Simulation summary

We ran DFT (r2SCAN) on Ga7PdY2 (space group No. 99) and found that its density of electronic states g(E) within roughly 0.4 eV on either side of the Fermi level is 0.269 states/eV per atom. When NbTi (space group No. 139) is calculated with DFT (r2SCAN), the density of electronic states g(E) within roughly 0.4 eV on either side of the Fermi level is 1.589 states/eV per atom. We ran DFT (r2SCAN) on Nb2MoRu (space group Fm-3m) and found that its density of electronic states g(E) within roughly 0.4 eV on either side of the Fermi level is 0.448 states/eV per atom. We ran DFT (PBEsol) on a neutral Zr vacancy (site 1 of 3) in Zr3Ta2Ti3Si8 (space group Pm) (32-atom cell) and found that its density of electronic states g(E) within roughly 0.4 eV on either side of the Fermi level is 0.436 states/eV per atom.